Simulation summary

When a Ta atom occupying a Ga lattice site in CuAu-type InGaAs2 (ordered phase of the alloy, minimum-energy defect configuration at each q) is calculated with DFT (r2SCAN) (remark: not checked against measurements), the lowest principal elastic dipole moment at charge +2 and EF = Ev (positive sign: defect expands the lattice) is 0.9 eV, the intermediate principal value of the elastic dipole tensor (positive = expansive) for charge state +2, Fermi level at the VBM is 6.7 eV and the P_max(q = +2, EF = E_VBM), largest eigenvalue of the elastic dipole tensor (positive = expansion) is 6.7 eV.